Computed values

Si3H8* → SiH3SiHSiH3* + H* on CoSi2(111), Si-terminated, 1.3 iPr-amd nm⁻² precoverage (1.49 nm² cell, iPr-amd: N,N'-diisopropylacetamidinate) was studied in harmonic transition-state theory on r²SCAN+rVV10//rev-vdW-DF2 (remark: the same calculation in rev-vdW-DF2 missed its lab check on clean surfaces' barriers; an adsorbed state may be short-lived), where its log10 of the reverse rate coefficient in s⁻¹ per surface site at 300 °C, for unit coverages of the reacting species equals -1.9.

EtCp elimination from Al(CH3CH(CH2)CH3)2(EtCp)* to Al(CH3CH(CH2)CH3)2* + EtCp* on the Al-terminated Ni2Al3(10-11) slab was studied in harmonic transition-state theory on RPBE//rev-vdW-DF2, where its log10 of the reverse rate coefficient in s⁻¹ per surface site at 300 °C, for unit coverages of the reacting species equals 6.0 and its log10 of the reactive uptake coefficient per gas-surface collision at T = 300 °C equals -5.2.

the reaction Ru(dmpd)2* → Ru(CH3C(CH2)CC(CH2)CH3)(dmpd)* + H* on Ru(10-11) (dmpd: 2,4-dimethylpentadienyl) was studied in harmonic transition-state theory on r²SCAN+rVV10//rev-vdW-DF2 (remark: the same calculation in rev-vdW-DF2 missed its lab check on barriers; close to its periodic image, so may depend on the cell's size; the barrier may be far too high, as the path may not begin at the reactant's lowest pose), where its log10 of the reverse rate coefficient in s⁻¹ per surface site at 300 °C, for unit coverages of the reacting species equals -27.9.

the dissociation of adsorbed Ti(CH3)2 into adsorbed Ti(CH3) and CH3 on Si-terminated C49 TiSi2(021) (lattice parameters a < c < b) was studied in harmonic transition-state theory on rev-vdW-DF2 (remark: this method missed its lab check on barriers), where its log10 of the reverse rate coefficient in s⁻¹ per surface site at 300 °C, for unit coverages of the reacting species equals 7.1.

Within harmonic transition-state theory on RPBE//rev-vdW-DF2, the reaction Ni(iPr-amd)2* → Ni(iPr-amd)* + iPr-amd* on Ni/Si-terminated NiSi(010) (axes b < a < c) (iPr-amd: N,N'-diisopropylacetamidinate) (remark: may include a sideways shift of the top layer, which this method favours) is found to have a log10 of the reverse rate coefficient in s⁻¹ per surface site at 300 °C, for unit coverages of the reacting species of -21.3 and a log10 of the reactive uptake coefficient per gas-surface collision at T = 300 °C of -11.3.

Within harmonic transition-state theory on rev-vdW-DF2, the ALD surface step CH3CH2OH* + F* → CH3CH2O* + HF* on Rh(111) with 9.9 nm⁻² of preadsorbed F (supercell area of 1.01 nm²) (remark: this method missed its lab check on clean surfaces' barriers; an adsorbed state may be short-lived) is found to have a log10 of the reverse rate coefficient in s⁻¹ per surface site at 300 °C, for unit coverages of the reacting species of 3.8.

Within harmonic transition-state theory on rev-vdW-DF2, the SiH2SiH2* → 2SiH2* step on Si-terminated Mo3Si(110) + 5.9 O/nm² (supercell area of 1.35 nm²) (remark: this method missed its lab check on clean surfaces' barriers; the layer rearranges into a higher form than its reference, and a lower one may exist; the saddle has no imaginary mode on a rigid slab) is found to have a log10 of the reverse rate coefficient in s⁻¹ per surface site at 300 °C, for unit coverages of the reacting species of 8.0.

the formation of CH3* and SiH3* from SiH3CH3* on the Si-terminated (10-12) face of NbSi2 precoated with silicon at 13.7 at./nm² (supercell area of 1.53 nm²) was studied in harmonic transition-state theory on RPBE//rev-vdW-DF2 (remark: the surface itself rearranges; the layer rearranges into a higher form than its reference, and a lower one may exist; the layer has a lower arrangement that the search missed), where its log10 of the reverse rate coefficient in s⁻¹ per surface site at 300 °C, for unit coverages of the reacting species equals -13.3.

AlH(CH3)2* → AlH(CH3)* + CH3* on Cl-precovered (7.5 nm⁻²) Al/Ni-terminated NiAl(110) (supercell area of 0.94 nm²) was studied in harmonic transition-state theory on r²SCAN+rVV10//rev-vdW-DF2 (remark: the same calculation in rev-vdW-DF2 missed its lab check on clean surfaces' barriers), where its log10 of the reverse rate coefficient in s⁻¹ per surface site at 300 °C, for unit coverages of the reacting species equals 4.7 and its base-10 logarithm of the reaction probability per incident gas molecule at 300 °C, if not blocked by the layer equals 0.0.

the reaction Al(C2H5)* → Al* + C2H5* on Al-terminated Al3Ti(110) precovered with 10.7 C per nm² (supercell area of 1.4 nm²) was studied in harmonic transition-state theory on rev-vdW-DF2 (remark: this method missed its lab check on clean surfaces' barriers; the surface itself rearranges; the layer rearranges into a lower form than its reference; the layer has a lower arrangement that the search missed; may include a further rebuilding of the surface), where its log10 of the reverse rate coefficient in s⁻¹ per surface site at 300 °C, for unit coverages of the reacting species equals 4.3.

Within harmonic transition-state theory on rev-vdW-DF2, the reaction Hf(NH2)Cp2Cl* → Hf(NH2)Cp2* + Cl* on Hf/N-terminated HfN(100) (remark: this method missed its lab check on barriers; a lower minimum than the products' lies just after the saddle) is found to have a log10 of the reverse rate coefficient in s⁻¹ per surface site at 300 °C, for unit coverages of the reacting species of 9.6.

Within harmonic transition-state theory on rev-vdW-DF2, the reaction O3* → O2* + O* on Ir(111) precovered with 7.8 CO per nm² (1.03 nm² cell) (remark: this method missed its lab check on clean surfaces' barriers; the layer rearranges into a higher form than its reference, and a lower one may exist; no saddle, as the path falls straight to the products) is found to have a log10 of the reverse rate coefficient in s⁻¹ per surface site at 300 °C, for unit coverages of the reacting species of -4.4 and a base-10 logarithm of the reaction probability per incident gas molecule at 300 °C, if not blocked by the layer of 0.0.

the reaction AlCpCl* → AlCl* + (Cp)* on Al/Ru-terminated RuAl(110) was studied in harmonic transition-state theory on RPBE//rev-vdW-DF2, where its log10 of the reverse rate coefficient in s⁻¹ per surface site at 300 °C, for unit coverages of the reacting species equals 8.0.

Within harmonic transition-state theory on optB88-vdW//rev-vdW-DF2, the reaction MoF6* + B* → MoF5* + BF* on Mo(110) precovered with 23.2 B per nm² (1.12 nm² cell) (remark: the same calculation in rev-vdW-DF2 missed its lab check on clean surfaces' barriers; a ligand has nearly left the adsorbed molecule; the path's real top is probably higher; only an estimate, as no saddle converged) is found to have a log10 of the reverse rate coefficient in s⁻¹ per surface site at 300 °C, for unit coverages of the reacting species of -0.6.

the surface reaction SiH3Cl* → SiH3* + Cl* on the (110) face of CsCl-type RuSi with mixed Ru–Si termination and 3.1 preadsorbed PF3 per nm² (supercell area of 0.97 nm²) was studied in harmonic transition-state theory on rev-vdW-DF2 (remark: this method missed its lab check on clean surfaces' barriers; the barrier may be too high, as the path starts above the reactants' lowest state), where its log10 of the reverse rate coefficient in s⁻¹ per surface site at 300 °C, for unit coverages of the reacting species equals 7.6 and its base-10 logarithm of the reaction probability per incident gas molecule at 300 °C, if not blocked by the layer equals 0.0.

the reaction SiH2(CH3)2* → SiH(CH3)2* + H* on Pt(111) was studied in harmonic transition-state theory on RPBE//rev-vdW-DF2 (remark: it probably has a faster way to split; no saddle was found on the path; a reactant or product has no intact minimum), where its log10 of the reverse rate coefficient in s⁻¹ per surface site at 300 °C, for unit coverages of the reacting species equals 3.2.